{"compound": "SrZrO3", "space_group": "P4mm", "method": "r2SCAN", "computed nonpolar reference bandgap [eV]": 3.90}
{"compound": "Sr2YAlS5", "space_group": "Cmc21", "method": "r2SCAN", "computed nonpolar reference bandgap [eV]": 1.43}